Calculated properties

When a single Mo adatom on Ru(0001) is calculated with transition-state theory on PBEsol with r2SCAN+rVV10's prefactor (remark: the same calculation in r2SCAN+rVV10 missed its lab check on barriers), the jump rate per path along the easiest diffusion direction at 25 °C is 270 s⁻¹, the jump rate per path along the easiest diffusion direction at 100 °C is 28000 s⁻¹, the jump rate per path along the easiest diffusion direction at 250 °C is 5.6e+06 s⁻¹ and the jump rate per path along the easiest diffusion direction at 400 °C is 1.1e+08 s⁻¹.
When a lone F ad-atom on W(110) is calculated with transition-state theory on RPBE with r2SCAN+rVV10's prefactor (remark: the same calculation in r2SCAN+rVV10 missed its lab check on barriers), the jump rate per path along the easiest diffusion direction at 25 °C is 4.7e+09 s⁻¹, the jump rate per path along the easiest diffusion direction at 100 °C is 1.7e+10 s⁻¹ and the jump rate per path along the easiest diffusion direction at 250 °C is 7.3e+10 s⁻¹.
When a lone Ir ad-atom on Rh(110) is calculated with transition-state theory on r2SCAN+rVV10 with PBEsol's prefactor (remark: this method missed its lab check on barriers; functionals disagree on its spin; the slab's magnetism may be an artefact), the jump rate per path along the easiest diffusion direction at 25 °C is 0.12 s⁻¹, the jump rate per path along the easiest diffusion direction at 100 °C is 49 s⁻¹, the jump rate per path along the easiest diffusion direction at 250 °C is 48000 s⁻¹ and the jump rate per path along the easiest diffusion direction at 400 °C is 2.2e+06 s⁻¹.
When a lone Pd ad-atom on Mo(110) is calculated with transition-state theory on RPBE with r2SCAN+rVV10's prefactor (remark: the same calculation in r2SCAN+rVV10 missed its lab check on barriers), the jump rate per path along the easiest diffusion direction at 25 °C is 350000 s⁻¹, the jump rate per path along the easiest diffusion direction at 100 °C is 7.5e+06 s⁻¹, the jump rate per path along the easiest diffusion direction at 250 °C is 2.4e+08 s⁻¹ and the jump rate per path along the easiest diffusion direction at 400 °C is 1.7e+09 s⁻¹.
When an isolated Ru adatom on one Cu layer pseudomorphic with Co(0001) is calculated with transition-state theory on RPBE (remark: not checked against measurements; the added element's arrangement is assumed; only a scale, as the barrier is under 3 kT), the jump rate per path along the easiest diffusion direction at 25 °C is 6.9e+11 s⁻¹, the jump rate per path along the easiest diffusion direction at 100 °C is 8e+11 s⁻¹, the jump rate per path along the easiest diffusion direction at 250 °C is 9.6e+11 s⁻¹ and the jump rate per path along the easiest diffusion direction at 400 °C is 1.1e+12 s⁻¹.
When a single copper adatom on copper (100) with indium on a quarter of the top-layer lattice sites is calculated with transition-state theory on PBEsol with r2SCAN+rVV10's prefactor (remark: not checked against measurements; the adatom is metastable, as it's lower once it enters or rearranges the surface; the added element's arrangement is assumed), the jump rate per path along the easiest diffusion direction at 25 °C is 4000 s⁻¹, the jump rate per path along the easiest diffusion direction at 100 °C is 280000 s⁻¹, the jump rate per path along the easiest diffusion direction at 250 °C is 3.5e+07 s⁻¹ and the jump rate per path along the easiest diffusion direction at 400 °C is 5.2e+08 s⁻¹.
We ran transition-state theory on PBEsol with r2SCAN+rVV10's prefactor on a lone Si ad-atom on Ta(110) (remark: the same calculation in r2SCAN+rVV10 missed its lab check on barriers) and found that its jump rate per path along the easiest diffusion direction at 25 °C is 0.84 s⁻¹, its jump rate per path along the easiest diffusion direction at 100 °C is 330 s⁻¹, its jump rate per path along the easiest diffusion direction at 250 °C is 300000 s⁻¹ and its jump rate per path along the easiest diffusion direction at 400 °C is 1.3e+07 s⁻¹.
When Co/W2N(001) (single adatom, clean surface, tetragonal β-Mo2N structure type) is calculated with transition-state theory on RPBE with rev-vdW-DF2's prefactor (remark: the same calculation in r2SCAN+rVV10 missed its lab check on barriers; the adatom is metastable, as it's lower once it enters or rearranges the surface; the surface is metastable, as it has a lower form), the jump rate per path along the easiest diffusion direction at 25 °C is 0.00053 s⁻¹, the jump rate per path along the easiest diffusion direction at 100 °C is 0.81 s⁻¹, the jump rate per path along the easiest diffusion direction at 250 °C is 3400 s⁻¹ and the jump rate per path along the easiest diffusion direction at 400 °C is 350000 s⁻¹.
When a single iridium adatom on iridium (111) with tin on a quarter of the top-layer lattice sites is calculated with transition-state theory on PBEsol with r2SCAN+rVV10's prefactor (remark: not checked against measurements; the added element's arrangement is assumed), the jump rate per path along the easiest diffusion direction at 25 °C is 27 s⁻¹, the jump rate per path along the easiest diffusion direction at 100 °C is 3600 s⁻¹, the jump rate per path along the easiest diffusion direction at 250 °C is 950000 s⁻¹ and the jump rate per path along the easiest diffusion direction at 400 °C is 2.1e+07 s⁻¹.